{"formula": "α-Al2O3", "sg": "R-3c", "case": "N on O's site next to N on O's site, charge +1, spin 1/2, about C1 symmetry, nucleus: Al with 5 O at 1.85 to 1.97 Å and 1 N at 2.04 Å, 2.04 Å from the atom with the most spin", "xc": "HSE06", "remark": "the isotropic part lacks core polarization", "principal ²⁷Al hyperfine value (smallest in size) [MHz]": -6.39, "principal ²⁷Al hyperfine value (middle in size) [MHz]": -10.9, "principal ²⁷Al hyperfine value (largest in size) [MHz]": -11.4}